1. alpha-quartz SiO2 (P3221), P on Si's site next to a vacancy of O, charge 0, spin 1/2, about C1 symmetry, nucleus: O with 2 Si at 1.61 to 1.64 Å, 1.64 Å from the atom with the most spin, the lower in isotropic coupling's size of 2 such: r2SCAN on HSE06 geometries (remark: in a test radical the isotropic part was over 25% off the all-electron value) isotropic ¹⁷O HFCC -37.5 MHz, anisotropic ¹⁷O hyperfine coupling constant b (A∥ = a + 2b) -2.67 MHz
2. gaseous Mo(N2), name: (dinitrogen)molybdenum: B2GP-PLYP-D3(BJ)//ωB97X-D3(BJ) E<sub>elec</sub>(S=2) − E<sub>elec</sub>(S=3) 0.70 eV
3. gaseous Co(allyl)(CO), name: (allyl)(carbonyl)cobalt: PBE0-D3(BJ)//ωB97X-D3(BJ) (remark: not checked against measurements; not a one-electron transition, so may not be a spectrum's first strong band) anion vertical detachment energy 1.48 eV
4. a-GaZnO (Ga:Zn = 1:2), O atom (bonded to 1 Ga and 3 Zn; 3.17 Å from the defect) at interstitial H (charge +1; as a hydroxyl; nearest metals Ga at 2.4 Å, Zn at 2.5 Å, Zn at 2.5 Å, Zn at 2.6 Å and Zn at 2.8 Å): HSE06 on r2SCAN geometries (remark: such values missed their lab check; a learned potential made the glass; includes a lasting rearrangement of the glass) C_Q (e²qQ/h) of ¹⁷O 1.68 MHz